First-principles data

Q: What does r²SCAN give for orthorhombic CsInI4 in Cmmm, No. 65?
A: The formation energy is -1.1 eV per atom.

Q: What does MACE-MPA-0 (machine-learned potential) give for Al2ZnO4 spinel in Fd-3m?
A: The formation energy is -2.8 eV per atom.
Experimentally, Al2ZnO4 (Fd-3m) has a formation enthalpy of -2071.1 kJ/mol (cubic, 298 K).

Task: estimate the MACE-MPA-0 (machine-learned potential) result for CrFeNi2 in P4mm.
Answer: formation energy 0.0 eV per atom

Task: estimate the revTPSS result for MgCd3Zn2O6 in P3m1 (remark: doubtful: it includes the strain energy of another functional's geometry).
Answer: formation energy -1.3 eV per atom